According to DFT (PBEsol), WRu2Ni2 in Fmm2 has a volume of 12.7 Å³/atom.